Calculated properties

HSE06 predicts that an interstitial Nb atom (Nb_{i}) in Si (charge 0, spin 1/2, about C3v symmetry, nucleus: Si with 4 Si at 2.31 to 2.40 Å and 1 Nb at 2.52 Å, 2.52 Å from the atom with the most spin) (remark: sensitive to the k-mesh) has a spin density integrated over the atom's Voronoi cell of 0.014 electrons, an atomic s spin population ρ_s (PAW sphere) of -0.003 electrons, a p contribution to the site's PAW-sphere spin magnetisation of -0.014 electrons and a d-projected spin magnetization within the atom's PAW sphere of 0.014 electrons.